Crystal	Symmetry	Case	Functional	Remark	Result
Al8SbAs7	No. 216	In_Al center, ordered alloy, 16e site, CN = 4 (As), mean bond 2.48 Å	HSE06	-	stable dopant charge state q (the only one) 0.00 e
reaction WO2Cl2* + Si* → WO2Cl* + SiCl* on Si-terminated tetragonal WSi2(112) precovered with 12.9 O per nm²	-	surface cell area 1.24 nm²	harmonic transition-state theory on RPBE//rev-vdW-DF2	the surface itself rearranges; the layer rearranges into a higher form than its reference, and a lower one may exist; an adsorbed state may be short-lived; the barrier may be far too high, as the path may not begin at the reactant's lowest pose; may include a further rebuilding of the surface; only an estimate, as no saddle converged	log10(k_rev/s⁻¹) at 300 °C, per site at unit coverages -19.7
interstitial O near the interface of Al2O3 on cation-terminated In0.5Ga0.5As(001)	-	5.8 Å into the amorphous Al2O3 from interface 1, the upper cation-terminated (001) face of In0.5Ga0.5As against Al2O3, bonded to 2 Al + 1 O at charge 0, bonded to 3 Al at charge -2	r2SCAN	one site in one model; shallow levels aren't counted; includes a wider rearrangement of the stack	stable charge state across the In0.5Ga0.5As band gap -2 e
Ti(0001) with 3.4 Cl per nm² on its terrace	-	etch step *TiCl2 + *Cl → TiCl3(g) (the Ti is an adatom, and takes Cl from the terrace), 1.19 nm² cell	r2SCAN+rVV10	not checked against measurements; r2SCAN+rVV10's magnetism here may be an artefact	surface reaction energy before product desorption 0.39 eV; reaction energy to the most stable adsorbed product state found 0.30 eV
hydrogen-doped P6₃mc ZnO with 1.39% substitution on the oxygen sublattice (5.9×10²⁰ dopant atoms/cm³)	-	periodically doped with neutral impurities, r2SCAN cell parameters from before doping, excluding SOC	r2SCAN	the same calculation in HSE06 missed its lab check	calculated bandgap shift upon doping, measured between the host-like band edges 0.115 eV
the reaction CH2CHCHCH2* → CH2CHCCH2* + H* on Rh(211) precovered with 5.6 O per nm²	-	1.07 nm² cell	harmonic transition-state theory on r2SCAN+rVV10//rev-vdW-DF2	the same calculation in rev-vdW-DF2 missed its lab check on clean surfaces' barriers; the layer rearranges into a higher form than its reference, and a lower one may exist; the search may have missed a lower arrangement of the layer; the slab's lower magnetic state isn't used	log10(kf/s⁻¹) at 200 °C 2.2; log10(kf/s⁻¹) at 300 °C 4.0; log10(kf/s⁻¹) at 400 °C 5.3; log10(k_rev/s⁻¹) at 300 °C, per site at unit coverages 7.8
amorphous gallium-zinc oxide (2:1 Ga:Zn)	-	O atom (neighbours Ga at 1.86 Å (which has 4 O), Ga at 1.86 Å (4 O), Ga at 2.04 Å (5 O)), quenched structure 7, no defects, broadening of 1 eV, energy axis shifted so the ZnO peak matches experiment	r2SCAN with half a core hole	not checked against measurements; a learned potential made the glass	O K-edge XAS peak cross-section (1st of 2 peaks) 1.22 Mb; σ_abs at O K-edge peak 2 of 2 0.96 Mb
amorphous gallium-zinc oxide (1:5 Ga:Zn)	-	Zn atom (bonded to 4 O at 1.95 to 2.09 Å), no defects, quench #4	r2SCAN with semicore states	such values missed their lab check; a learned potential made the glass; the sign means little, as η is near 1	⁶⁷Zn NMR quadrupolar coupling parameter C_Q 8.6 MHz
Zn_ad on free-standing ML 2H-WS2	-	-	r2SCAN+rVV10	such values missed their lab check	(1+/0) defect level above the top of the valence band 0.08 eV; donor ionization energy (1+/0) 1.89 eV; ε(+1/0) − E_vac -5.87 eV
SiO2 on pseudomorphic Si0.75Ge0.25(001) with the in-plane lattice constant of Si	-	Si dangling bond (backed by two Si and one Ge, a model of the Pb1 centre) near the interface, 1.0 Å into the Si0.75Ge0.25 from interface 1, total charge -1, reaction: Si-H → bare Si + H in a nearby bond	HSE06	one path at one site in one model; this method missed its lab check	energy of the transition state relative to the neutral passivated site alone and an electron at the conduction edge of Si0.75Ge0.25 2.87 eV
Si(100)-(2×1), with one H on each dimer atom, then modified (H replaced by Br: 5.1 per nm²)	-	recoil ejection of SiBr from the surface, kick along the outward normal to the group SiBr as a whole, which has 3 Si-Si bonds to the surface and whose Si lies 2.08 Å below the highest atom, 1.18 nm² cell at 0 K, one trajectory after a recoil of 17.54 eV	r2SCAN molecular dynamics	-	magnetic moment summed over the atomic spheres of the SiBr at 76.58 fs 0.24 μ_B; magnetic moment summed over the atomic spheres of the SiBr at 89.65 fs 0.26 μ_B; magnetic moment summed over the atomic spheres of the SiBr at 102.85 fs 0.26 μ_B
1L-NbOI2 (NbOI2-type)	-	biaxial strain of +1%, optimized from a polar starting geometry	r2SCAN	the same calculation in r2SCAN+rVV10 missed its lab check	polar displacement of the metals along the metal-oxygen chain axis 0.170 angstrom
Cl_O in amorphous In-Ga oxide (In:Ga = 1:5)	-	at an O site with original bond lengths of 1.85 and 1.86 Å (Ga–O) and 2.18 Å (In–O)	HSE06	a learned potential made the glass; not checked against measurements; one site in one model	Fermi level, counted upwards from the conduction band minimum, at which the ion takes two electrons and parts into a neutral O vacancy and a distant ion (charge +1) 0.24 eV
gas-phase ligand-exchange reaction Hf(N(CH3)2)4 + SiH2I2 → Hf(N(CH3)2)3I + SiH2IN(CH3)2	-	-	transition-state theory with Eckart tunneling on PBE0-D3(BJ)//ωB97X-D3(BJ)	not checked against measurements; overstated, as the saddle lies below the reactants	log10 of the bimolecular rate constant in cm³/(molecule·s) at 100 °C (high-pressure limit) -14.3; log10 of the bimolecular rate constant in cm³/(molecule·s) at 200 °C (high-pressure limit) -14.9; log10 of the bimolecular rate constant in cm³/(molecule·s) at 300 °C (high-pressure limit) -15.3; log10 of the bimolecular rate constant in cm³/(molecule·s) at 400 °C (high-pressure limit) -15.5
amorphous indium-zinc oxide (2:1 In:Zn)	-	O atom (bonded to 4 In and 1 Zn; to 3 In and 1 Zn without the defect; 3.10 Å from the defect) at an O vacancy (charge 0; the missing O was bonded to 3 In and 1 Zn; nearest metals In at 1.6 Å, Zn at 1.8 Å, In at 2.0 Å, In at 2.9 Å and In at 3.7 Å)	r2SCAN	such values missed their lab check; a learned potential made the glass; includes a lasting rearrangement of the glass	C_Q(¹⁷O) 1.29 MHz; ηQ 0.34
wurtzite Al0.67Sc0.33N with Hf on 4.17% of the cation sites and C on 4.17% of the anion sites	-	0 GPa, one Al30Sc16Hf2C2N46 quasirandom supercell, lowest of the unconstrained ferroelectric switching paths found, 48 formula units	r2SCAN	not checked against measurements	barrier height for polarization switching 59.8 meV per formula unit